{"compound": "(10-1) Ag8CuMg15Ga7TiS32 surface", "space_group": "P1, no. 1", "method": "r2SCAN meta-GGA", "surface energy [J/m²]": 0.57}
{"compound": "(112) Hg2SiTe4 surface", "space_group": "I-4, no. 82", "method": "r2SCAN+rVV10", "surface energy [J/m²]": 0.42}
{"compound": "(401) Ni2B surface", "space_group": "Cmce, no. 64", "system": "no spin", "method": "r2SCAN meta-GGA", "surface energy [J/m²]": 2.49}
{"compound": "(100) ErOF surface", "space_group": "P21/c, no. 14", "method": "r2SCAN meta-GGA", "surface energy [J/m²]": 0.90}
{"compound": "Cu2O", "space_group": "Pbcm", "system": "(130) surface", "method": "r2SCAN+U+rVV10", "remark": "perhaps lowered by a distortion", "surface energy [J/m²]": 0.80}
{"compound": "(0001) In2Zr6N3S6 surface", "space_group": "R-3, no. 148", "method": "r2SCAN meta-GGA", "surface energy [J/m²]": 0.07}
{"compound": "AgMgIn2V3O12", "space_group": "C2/c", "system": "(130) surface", "method": "DFT (PBEsol)", "surface energy [J/m²]": 0.68}
{"compound": "Ti2CuAuSi2", "space_group": "P-4m2", "system": "(112) surface", "method": "r2SCAN meta-GGA", "surface energy [J/m²]": 1.63}
{"compound": "(10-10) Tm3CuGeS7 surface", "space_group": "P63, no. 173", "method": "r2SCAN meta-GGA", "surface energy [J/m²]": 0.67}
{"compound": "(10-11) ZrOs2 surface", "space_group": "P63/mmc, no. 194", "method": "r2SCAN meta-GGA", "surface energy [J/m²]": 2.74}
{"compound": "(112) SmBe2Si2 surface", "space_group": "I4/mmm, no. 139", "method": "r2SCAN meta-GGA", "surface energy [J/m²]": 0.82}
{"compound": "(12-3) TlCuZn12S14 surface", "space_group": "P1, no. 1", "method": "r2SCAN meta-GGA", "surface energy [J/m²]": 0.54}
{"compound": "(101) NaLiMgSiTe4 surface", "space_group": "I-4, no. 82", "method": "r2SCAN+rVV10", "remark": "may be polar", "surface energy [J/m²]": 0.40}
{"compound": "Co2CrGe", "space_group": "Fm-3m", "system": "(111) surface", "method": "r2SCAN meta-GGA", "surface energy [J/m²]": 2.53}
{"compound": "(0001) Ba23Pb(BO3)8P8 surface", "space_group": "P3m1, no. 156", "method": "r2SCAN meta-GGA", "remark": "may be polar", "surface energy [J/m²]": 0.66}
{"compound": "NaSb3O8", "space_group": "P21/c", "system": "(101) surface", "method": "r2SCAN meta-GGA", "surface energy [J/m²]": 1.31}
{"compound": "Be7C2N2", "space_group": "P-4m2", "system": "(100) surface", "method": "r2SCAN meta-GGA", "surface energy [J/m²]": 1.91}
{"compound": "C40 TaSi2", "space_group": "P6422", "system": "(11-20) surface", "method": "r2SCAN meta-GGA", "surface energy [J/m²]": 2.28}
{"compound": "TiNbCoNiSi2", "space_group": "Pmc21", "system": "(010) surface, no spin", "method": "r2SCAN meta-GGA", "surface energy [J/m²]": 2.85}
{"compound": "(021) Ag12TcAs3Se16 surface", "space_group": "Cm, no. 8", "method": "r2SCAN+rVV10", "surface energy [J/m²]": 0.31}
{"compound": "(100) spinel CdGa2O4 surface", "space_group": "Fd-3m, no. 227", "method": "r2SCAN meta-GGA", "remark": "may be polar", "surface energy [J/m²]": 1.61}
{"compound": "Cd31Be7Ga2S40", "space_group": "P1", "system": "(1-11) surface", "method": "r2SCAN meta-GGA", "surface energy [J/m²]": 0.58}
{"compound": "(102) ScGe2VSe6 surface", "space_group": "F222, no. 22", "method": "r2SCAN+rVV10", "surface energy [J/m²]": 0.43}
{"compound": "(110) Ti3VIr2O surface", "space_group": "Fd-3m, no. 227", "method": "r2SCAN meta-GGA", "surface energy [J/m²]": 2.44}
{"compound": "Ti2NbBC2O", "space_group": "P-3m1", "system": "(0001) surface", "method": "r2SCAN meta-GGA", "surface energy [J/m²]": 0.06}
{"compound": "CuNb2O6", "space_group": "P21/c", "system": "(010) surface", "method": "r2SCAN+U+rVV10", "surface energy [J/m²]": 1.13}
{"compound": "Pb3Ta2SeS3", "space_group": "R3m", "system": "(0001) surface", "method": "vdW-DF3-opt2", "surface energy [J/m²]": 0.43}
{"compound": "Ti5Si", "space_group": "R32", "system": "(11-23) surface", "method": "r2SCAN meta-GGA", "surface energy [J/m²]": 2.11}
{"compound": "(310) K2AgBi surface", "space_group": "Cmcm, no. 63", "method": "r2SCAN+rVV10", "surface energy [J/m²]": 0.46}
{"compound": "(10-10) GdSi62P surface", "space_group": "R3m, no. 160", "method": "r2SCAN meta-GGA", "remark": "may be polar", "surface energy [J/m²]": 1.36}
{"compound": "(11-20) Ba3SnSi3Se surface", "space_group": "R3c, no. 161", "method": "r2SCAN+rVV10", "remark": "perhaps lowered by a distortion", "surface energy [J/m²]": 0.53}
{"compound": "Si-wadeite (K2Si4O9)", "system": "(0001) slab", "method": "r2SCAN meta-GGA", "surface energy [J/m²]": 1.40}